Calculated properties

compound & space group & system & theory & remark & result \\
\hline
Ti$_3$Ru$_2$Cu & No. 164 & same cell size and shape as Ti$_3$Co$_2$Cu & LDA & - & density of states N(E) averaged over approximately E$_F$ ± 0.2 eV 0.582 states/eV per atom \\
ordered Mg$_{0.5}$Zn$_{0.5}$Se & No. 160 & - & HSE06 & - & CBM effective mass 0.16 mₑ \\
WMoS$_3$Se & - & two-dimensional crystal, +2% in-plane uniaxial strain perpendicular to the shortest lattice vector, other dimensions fixed & PBEsol & doubtful & electron affinity 4.32 eV \\
Sc$_3$O & No. 182 & (0001) biaxial strain, ε = +1% & LDA & - & calculated E$_g$ 0.00 eV \\
ZnInGaSe$_3$Te & No. 1 & uniaxially strained by +2.4% along [100], zero transverse strain & PBEsol+D3(BJ) & - & CBM effective mass 0.13 mₑ \\
GaAl$_2$N$_3$ & No. 44 & - & TASK & - & CBM effective mass 0.37 mₑ \\
Ni$_7$Ga & No. 139 & same cell size and shape as Fe$_7$Ga & PBEsol+DMFT & - & largest long-lived d-shell local moment in the paramagnetic state 0.435 μ_B; largest equal-time local magnetic moment of any d shell 1.046 μ_B; mass enhancement m*/m 2.328 \\
Pt2NiCu9 & Cmmm & +1.5% biaxial strain in the (001) plane & HSE06 & - & density of states N(E) averaged over approximately E$_F$ ± 0.4 eV 0.294 states/eV per atom \\
InGa$_3$AsSb$_3$ & No. 156 & same cell size and shape as InGa$_3$PSb$_3$ & PBEsol & - & calculated E$_g$ 0.00 eV \\
Ni2SiO4 & Fd-3m & - & WC & - & magnetic moment per atom 0.57 μB/atom \\
Au$_7$Pb & No. 225 & - & r2SCAN & - & bulk modulus K 125 GPa \\
SrGeS$_3$ & No. 221 & - & r2SCAN & - & calculated E$_g$ 0.00 eV \\
La3Au2 & R-3c & - & HSE06 & without LO-TO splitting & highest Γ-point phonon frequency 128 1/cm \\
Mg$_6$Rh$_4$ZnCdSi$_4$ & No. 8 & - & r2SCAN & - & formation enthalpy -0.55 eV atom⁻¹ \\
Ca$_6$W$_2$N$_6$O & No. 148 & pressurized to 9 GPa & r2SCAN & - & calculated minimum direct band gap 1.794 eV \\
SrCuSn2Ge & I4mm & - & PBEsol & - & formation enthalpy -0.37 eV atom⁻¹ \\